Within HSE06 ΔSCF on r2SCAN geometries, an Al-on-Ga substitution adjacent to an Al-on-Ga substitution (Al(Ga)–Al(Ga)) in IGZO (space group P2/m, No. 10) (Ga and Zn ordered in rows, charge 0, atom: O with 2 Al at 1.83 Å and 1 Zn at 2.02 Å, 1.8 Å from the defect) (remark: such values missed their lab check) is found to have an O 1s XPS chemical shift vs. the equivalent site in the defect-free crystal of -0.08 eV and an O 1s XPS chemical shift vs. the mean of all oxygen sites in the defect-free crystal of 0.19 eV.
Within r2SCAN+rVV10, the reaction O-Hf(NEtMe)3* + HCOOH → O-Hf(NEtMe)2(O2CH)* + HNEtMe (co-reactant's ligand exchange; following O-H* + Hf(NEtMe)4 → O-Hf(NEtMe)3* + HNEtMe; the grafted Hf is bonded to one O and one OH of the surface) on hydroxylated α-cristobalite SiO2(101) with 4.9 single silanols per nm² (lateral cell area of 1.63 nm²) (remark: the saddle may be that of another motion) is found to have a net charge of the reacting Hf atom from Bader analysis of the transition state of 2.54 e, a net charge of the reacting N atom from Bader analysis of the transition state of -1.26 e and a net charge of the reacting H atom from Bader analysis of the transition state of 0.60 e.